At the HSE06 + SOC level, CB electrons in Na₂GeTeO₆ (space group P3̄1c, no. 163) shows a S at carrier concentration 1e+18 cm⁻³ and T = 900 K of -542 μV/K, a S at carrier concentration 1e+19 cm⁻³ and T = 900 K of -345 μV/K and a S at carrier concentration 1e+20 cm⁻³ and T = 900 K of -163 μV/K.